formula; symmetry; system; theory; remark; result
Hf3TiSe5Te3; P3m1; +0.8% uniaxial strain along [1-100]; r²SCAN+D3(BJ); doubtful; DOS within ~0.4 eV of E_F 0.254 states/eV per atom
monoclinic CuCdAlO3; Cm; -; optB88-vdW; -; DOS within ~0.2 eV of E_F 0.269 states/eV per atom
NaTaF6; R-3m; -; hybrid DFT (HSE06); -; cell volume per atom 16.9 Å3/atom
monoclinic Sr2CaBr6; C2/m; +1.5% uniaxial strain along [001]; r²SCAN+D3(BJ); -; "E_strain 0.650 meV atom⁻¹; axial stress under uniaxial loading (tensile positive) 0.460 GPa"